Calculations on a (10-1) slab of Sc2Se2S (C2/m) (top layer Sc2Se2S, then Sc2Se2S) with DFT-r2SCAN yield a specific surface energy of 0.49 J/m^2.
Calculations on a (0001) slab of Y6MoO12 (R-3) (top layer 3 O, then 3 O and 3 Y) with DFT-r2SCAN yield a specific surface energy of 0.86 J/m^2.
With DFT-r2SCAN, we obtain for a (110) slab of ScNi4Sn (F-43m) (top layer a half-occupied layer of Ni, then ScNi2Sn) a specific surface energy of 1.77 J/m^2.
Calculations on a (001) slab of YPd2O4 (I41/a) (top layer a half-occupied layer of Pd, then 2 O) with DFT-r2SCAN yield a specific surface energy of 1.98 J/m^2.
Calculations on a (010) slab of TiMoN2 (Pmmn) (top layer a half-occupied layer of N, then TiMo) with DFT-r2SCAN yield a specific surface energy of 3.17 J/m^2.
With DFT-r2SCAN, we obtain for a (10-12) slab of SrAl12O19 (P63/mmc) (top layer O (out of AlO), then a half-occupied layer of Al, AlO, O, 3 Al, Al2O8, O, 5 O, Sr, Al (out of AlO) and Al3O2) a specific surface energy of 2.06 J/m^2.
With DFT-r2SCAN, we obtain for the (100) surface of EuIrSi3 (I4mm) (ending in EuIrSi3 over EuIrSi3) a specific surface energy of 1.28 J/m^2.
With r²SCAN+rVV10, we obtain for a (2-1-15) slab of InGeS3 (P-31m) (top layer 0.5 S (out of InGeS3), then Ge0.5S1.5 (out of InGeS3), InGe0.5S1.5 (out of InGeS3), InGeS2.5 (out of InGeS3) and InGeS3) a specific surface energy of 0.42 J/m^2.
Calculations on a (10-14) slab of K4HgAs2 (R-3m) (top layer K, then As) with r²SCAN+rVV10 yield a specific surface energy of 0.33 J/m^2.
With r²SCAN+U, we obtain for a (0001) slab of MnSnF6 (R-3) (top layer a half-occupied layer of Mn, then 3 F) a specific surface energy of 0.68 J/m^2.
With r²SCAN+rVV10, we obtain for a (011) slab of C2H7N4NaO2 (Pnma) (top layer H, then H3N) a specific surface energy of 0.23 J/m^2.
Calculations on a (110) slab of V3Fe (Pm-3n) (top layer a half-occupied layer of V, then V and Fe) with DFT-r2SCAN yield a specific surface energy of 3.01 J/m^2.